Simulation summary

## decomposition of chemisorbed or physisorbed CH3C to surface-bound CH2C and H on Hf/N-terminated HfN(100)
harmonic transition-state theory on r2SCAN+rVV10//rev-vdW-DF2 results
remark: the same calculation in rev-vdW-DF2 missed its lab check on barriers
log10 of the forward rate constant in s⁻¹ (200 °C): 6.4
log10 of the forward rate constant in s⁻¹ (300 °C): 7.5
log10 of the forward rate constant in s⁻¹ (400 °C): 8.2
log10 of the backward rate constant in s⁻¹ (300 °C, per site at unit coverages): 2.6

## the reaction RhCl(PF3)2* → RhCl(PF3)* + PF3* on Rh(211) precovered with 7.9 CH3 per nm², 1.78 nm² cell
harmonic transition-state theory on rev-vdW-DF2 results
remark: this method missed its lab check on clean surfaces' barriers; the layer rearranges into a higher form than its reference, and a lower one may exist; a pose with a barely broken bond is lower; an adsorbed state may be short-lived; the search may have missed a lower arrangement of the layer; only an estimate, as no saddle converged; may be too fast, as any rise to the separated fragments isn't counted
log10 of the forward rate constant in s⁻¹ (200 °C): 11.5
log10 of the forward rate constant in s⁻¹ (300 °C): 11.8
log10 of the forward rate constant in s⁻¹ (400 °C): 11.9

## the reaction Pt(Cp)* + H* → Pt* + CpH* on Pt(111)
harmonic transition-state theory on RPBE//rev-vdW-DF2 results
remark: the saddle is only one stage's, and another may be higher; DFT didn't follow the whole path
log10 of the forward rate constant in s⁻¹ (200 °C, per site at unit coverages): 0.0
log10 of the forward rate constant in s⁻¹ (300 °C, per site at unit coverages): 2.3
log10 of the forward rate constant in s⁻¹ (400 °C, per site at unit coverages): 3.9
log10 of the backward rate constant in s⁻¹ (300 °C, per site at unit coverages): 12.4

## reaction Hf(CH3)(Cp)* → Hf(CH3)* + (Cp)* on Si-terminated HfSi(210) (axes b < c < a)
harmonic transition-state theory on RPBE//rev-vdW-DF2 results
remark: the saddle has no imaginary mode on a rigid slab; the barrier may be too low, as DFT didn't follow the whole path; a much lower path may exist; DFT didn't follow the whole path
log10 of the forward rate constant in s⁻¹ (200 °C): -13.6
log10 of the forward rate constant in s⁻¹ (300 °C): -9.1
log10 of the forward rate constant in s⁻¹ (400 °C): -5.9
log10 of the backward rate constant in s⁻¹ (300 °C, per site at unit coverages): 4.5

## CFCCHC(CF2)O* → CF2CCHCCF* + O* on Al/Cu-terminated θ-CuAl2(101)
harmonic transition-state theory on rev-vdW-DF2 results
remark: this method missed its lab check on barriers; the surface itself rearranges
log10 of the forward rate constant in s⁻¹ (200 °C): 7.6
log10 of the forward rate constant in s⁻¹ (300 °C): 8.7
log10 of the forward rate constant in s⁻¹ (400 °C): 9.4

## surface reaction SiHCl3_ad → SiCl3_ad + H_ad on Si-terminated Mo3Si(110) in the presence of 16.3 coadsorbed O per nm², 1.35 nm² cell
harmonic transition-state theory on optB88-vdW//rev-vdW-DF2 results
remark: the same calculation in rev-vdW-DF2 missed its lab check on clean surfaces' barriers; the surface itself rearranges; the layer rearranges into a lower form than its reference; counts from the reactant's rearranged layer; the top may be too high, as its layer is in a higher form than the reactant's; the search may have missed a lower arrangement of the layer; may include a further rebuilding of the surface; only an estimate, as no saddle converged; may be too fast, as any rise to the separated fragments isn't counted
log10 of the forward rate constant in s⁻¹ (200 °C): 0.5
log10 of the forward rate constant in s⁻¹ (300 °C): 2.6
log10 of the forward rate constant in s⁻¹ (400 °C): 4.1

## MoSi2(110) surface step MoOCl(a) → MoCl(a) + O(a) (tetragonal phase, Mo/Si-terminated)
harmonic transition-state theory on r2SCAN+rVV10//rev-vdW-DF2 results
remark: the same calculation in rev-vdW-DF2 missed its lab check on barriers; the saddle has no imaginary mode on a rigid slab
log10 of the forward rate constant in s⁻¹ (200 °C): -2.6
log10 of the forward rate constant in s⁻¹ (300 °C): 0.1
log10 of the forward rate constant in s⁻¹ (400 °C): 2.0
log10 of the backward rate constant in s⁻¹ (300 °C, per site at unit coverages): 6.6

## loss of CH3 from adsorbed AlH(CH3)2, giving AlH(CH3)* and CH3*, on Al-terminated RuAl(100) already carrying 11.2 CO per nm², 1.07 nm² cell
harmonic transition-state theory on optB88-vdW//rev-vdW-DF2 results
remark: the same calculation in rev-vdW-DF2 missed its lab check on clean surfaces' barriers; an adsorbed state may be short-lived; the layer rearranges into a higher form than its reference, and a lower one may exist; the barrier may be too low, as DFT didn't follow the whole path
log10 of the forward rate constant in s⁻¹ (200 °C): -11.7
log10 of the forward rate constant in s⁻¹ (300 °C): -7.7
log10 of the forward rate constant in s⁻¹ (400 °C): -5.0

## CH3CH2OH(ads) → CH3CH2O(ads) + H(ads) on acetylacetonate-covered Mo(110) (2.3 ligands/nm²), 1.75 nm² cell, acac: acetylacetonate
harmonic transition-state theory on RPBE//rev-vdW-DF2 results
remark: the layer has a lower arrangement that the search missed; the barrier may be too high, as the path starts above the reactants' lowest state; the reactant is unbound in this method, so this means little
log10 of the forward rate constant in s⁻¹ (200 °C): 6.9
log10 of the forward rate constant in s⁻¹ (300 °C): 8.1
log10 of the forward rate constant in s⁻¹ (400 °C): 8.9

## H atom transfer from adsorbed CHOH to the Al-terminated NiAl(100) surface, leaving COH*
harmonic transition-state theory on optB88-vdW//rev-vdW-DF2 results
remark: the same calculation in rev-vdW-DF2 missed its lab check on barriers
log10 of the forward rate constant in s⁻¹ (200 °C): 0.1
log10 of the forward rate constant in s⁻¹ (300 °C): 2.5
log10 of the forward rate constant in s⁻¹ (400 °C): 4.2
log10 of the backward rate constant in s⁻¹ (300 °C, per site at unit coverages): 3.3

## reaction CHCHCHCHCCH* + O* → CHCHCCHCCH* + OH* on the Ir(100) surface
harmonic transition-state theory on RPBE//rev-vdW-DF2 results
log10 of the forward rate constant in s⁻¹ (200 °C, per site at unit coverages): -0.6
log10 of the forward rate constant in s⁻¹ (300 °C, per site at unit coverages): 1.8
log10 of the forward rate constant in s⁻¹ (400 °C, per site at unit coverages): 3.5
log10 of the backward rate constant in s⁻¹ (300 °C, per site at unit coverages): 0.5

## the reaction Al(Me-amd)* → Al* + Me-amd* on Al/Cu-terminated η2-CuAl(001) (axes b < c < a), Me-amd: N,N'-dimethylacetamidinate
harmonic transition-state theory on rev-vdW-DF2 results
remark: this method missed its lab check on barriers; the barrier may be far too high, as the path may not begin at the reactant's lowest pose; DFT didn't follow the whole path
log10 of the forward rate constant in s⁻¹ (200 °C): 8.3
log10 of the forward rate constant in s⁻¹ (300 °C): 9.3
log10 of the forward rate constant in s⁻¹ (400 °C): 10.0
log10 of the backward rate constant in s⁻¹ (300 °C, per site at unit coverages): 5.1

## reaction NiCp(NO)* → Ni(Cp)* + NO* on Ni/Si-terminated NiSi(111) precovered with 4.3 I per nm², 1.16 nm² cell
harmonic transition-state theory on rev-vdW-DF2 results
remark: this method missed its lab check on clean surfaces' barriers; the layer rearranges into a higher form than its reference, and a lower one may exist; a lower path, on which other bonds change too, may exist; may be too fast, as any rise to the separated fragments isn't counted
log10 of the forward rate constant in s⁻¹ (200 °C): 4.2
log10 of the forward rate constant in s⁻¹ (300 °C): 5.6
log10 of the forward rate constant in s⁻¹ (400 °C): 6.6
log10 of the reaction probability per collision from the gas (300 °C, if the layer doesn't block it): 0.0

## reaction Ru(cyclo[C(CH(CH3)2)CHCHC(CH2)CHCH])(tmm)* → Ru(tmm)* + cyclo[C(CH(CH3)2)CHCHC(CH2)CHCH]* on Ru(0001), tmm: trimethylenemethane
harmonic transition-state theory on RPBE//rev-vdW-DF2 results
remark: an adsorbate's ring lies on the surface, and has nearly left its metal; close to its periodic image, so may depend on the cell's size; the barrier may be too low, as DFT didn't follow the whole path
log10 of the forward rate constant in s⁻¹ (200 °C): 4.0
log10 of the forward rate constant in s⁻¹ (300 °C): 5.4
log10 of the forward rate constant in s⁻¹ (400 °C): 6.4

## reaction Ti(CH3)Cl3* → Ti(CH2)Cl3* + H* on Al-terminated Al3Ti(110) precovered with 7.1 CH3 per nm², 1.4 nm² cell
harmonic transition-state theory on RPBE//rev-vdW-DF2 results
remark: an adsorbed state may be short-lived; the layer has a lower arrangement that the search missed; the layer rearranges into a higher form than its reference, and a lower one may exist; the search may have missed a lower arrangement of the layer; the layer is metastable; a lower path may have been missed; may be too fast, as any rise to the separated fragments isn't counted; the reactant is unbound in this method, so this means little
log10 of the forward rate constant in s⁻¹ (200 °C): -22.5
log10 of the forward rate constant in s⁻¹ (300 °C): -16.5
log10 of the forward rate constant in s⁻¹ (400 °C): -12.3

## the reaction Zr(MeCp)2* → Zr(MeCp)* + (MeCp)* on Si-terminated ZrSi2(021) (axes c < a < b)
harmonic transition-state theory on RPBE//rev-vdW-DF2 results
remark: DFT didn't follow the whole path
log10 of the forward rate constant in s⁻¹ (200 °C): 1.0
log10 of the forward rate constant in s⁻¹ (300 °C): 3.1
log10 of the forward rate constant in s⁻¹ (400 °C): 4.6
log10 of the backward rate constant in s⁻¹ (300 °C, per site at unit coverages): 0.0

## splitting of Si3H8* into SiH3SiH2* and SiH3* on the silicon-terminated (111) face of NiSi2 already carrying 8.7 adsorbed chlorine atoms per square nanometer, 1.15 nm² cell
harmonic transition-state theory on RPBE//rev-vdW-DF2 results
remark: the surface itself rearranges; no saddle, and the path may rise further; the reactant is unbound in this method, so this means little
log10 of the forward rate constant in s⁻¹ (200 °C): -23.1
log10 of the forward rate constant in s⁻¹ (300 °C): -17.1
log10 of the forward rate constant in s⁻¹ (400 °C): -12.8

## Si2Cl6* scission to SiCl2SiCl3* + Cl* on Si-terminated CoSi2 (111) precovered by 8.1 Cl nm⁻², 1.12 nm² cell
harmonic transition-state theory on optB88-vdW//rev-vdW-DF2 results
remark: the same calculation in rev-vdW-DF2 missed its lab check on clean surfaces' barriers; the surface itself rearranges; the saddle has no imaginary mode on a rigid slab; the layer rearranges into a higher form than its reference, and a lower one may exist; the saddle is mainly another motion than the bond's breaking; may be too fast, as any rise to the separated fragments isn't counted
log10 of the forward rate constant in s⁻¹ (200 °C): -27.7
log10 of the forward rate constant in s⁻¹ (300 °C): -20.9
log10 of the forward rate constant in s⁻¹ (400 °C): -16.0

## the reaction CH2CH* → CH2* + CH* on Al-terminated D023-ZrAl3(110)
harmonic transition-state theory on r2SCAN+rVV10//rev-vdW-DF2 results
remark: the same calculation in rev-vdW-DF2 missed its lab check on barriers
log10 of the forward rate constant in s⁻¹ (200 °C): 1.2
log10 of the forward rate constant in s⁻¹ (300 °C): 3.2
log10 of the forward rate constant in s⁻¹ (400 °C): 4.7
log10 of the backward rate constant in s⁻¹ (300 °C, per site at unit coverages): -2.7

## the reaction SiFN(CH3)2* → SiN(CH3)2* + F* on Si-terminated Mo5Si3(110)
harmonic transition-state theory on r2SCAN+rVV10//rev-vdW-DF2 results
remark: the same calculation in rev-vdW-DF2 missed its lab check on barriers
log10 of the forward rate constant in s⁻¹ (200 °C): 4.5
log10 of the forward rate constant in s⁻¹ (300 °C): 5.9
log10 of the forward rate constant in s⁻¹ (400 °C): 6.9
log10 of the backward rate constant in s⁻¹ (300 °C, per site at unit coverages): 7.8

## decomposition of adsorbed MoO(HCl)(NH) to adsorbed MoO(NH) and HCl over the Mo/N-terminated (001) surface of β-Mo2N
harmonic transition-state theory on RPBE//rev-vdW-DF2 results
remark: the program warned about an electronic state; no saddle was found on the path
log10 of the forward rate constant in s⁻¹ (200 °C): 12.9
log10 of the forward rate constant in s⁻¹ (300 °C): 13.1
log10 of the forward rate constant in s⁻¹ (400 °C): 13.1
log10 of the backward rate constant in s⁻¹ (300 °C, per site at unit coverages): 13.1

## reaction Ta((CH3)3CN)(N(CH3)2)3(NH3)* → Ta((CH3)3CN)(N(CH3)2)3(NH2)* + H* on N-terminated ε-TaN(10-11)
harmonic transition-state theory on rev-vdW-DF2 results
remark: this method missed its lab check on barriers; a pose with a barely broken bond is lower; further bonds break past the saddle
log10 of the forward rate constant in s⁻¹ (200 °C): 10.6
log10 of the forward rate constant in s⁻¹ (300 °C): 11.1
log10 of the forward rate constant in s⁻¹ (400 °C): 11.4

## reaction Co(CH2CHCH2)(CO)3* → Co(CO)3* + CH2CHCH2* on the Co/Si termination of CoSi(100) precovered by I at 5.1 per nm², 1.56 nm² cell
harmonic transition-state theory on optB88-vdW//rev-vdW-DF2 results
remark: the same calculation in rev-vdW-DF2 missed its lab check on clean surfaces' barriers; may be too fast, as any rise to the separated fragments isn't counted
log10 of the forward rate constant in s⁻¹ (200 °C): 3.2
log10 of the forward rate constant in s⁻¹ (300 °C): 4.5
log10 of the forward rate constant in s⁻¹ (400 °C): 5.4

## bond scission in SiHCl3* yielding SiHCl2* + Cl* on Si-terminated NbSi2(10-12) after adsorption of an additional 13.7 Si atoms nm⁻², 1.53 nm² cell
harmonic transition-state theory on RPBE//rev-vdW-DF2 results
remark: the layer has a lower arrangement that the search missed; the reactant is unbound in this method, so this means little
log10 of the forward rate constant in s⁻¹ (200 °C): 1.2
log10 of the forward rate constant in s⁻¹ (300 °C): 3.1
log10 of the forward rate constant in s⁻¹ (400 °C): 4.5